Simulation summary

Q: What does PBEsol+DMFT give for Heusler FeCo2Ge ((110)-plane biaxial strain: -2%)?
A: The largest lasting moment of a d shell in the paramagnet is 2.528 μB and the largest instantaneous moment of a d shell is 2.727 μB.

Q: What does PBEsol give for CoCu [P4/nmm, tetragonal] (pressurized to 10 GPa)?
A: The volume is 10.4 Å³/atom.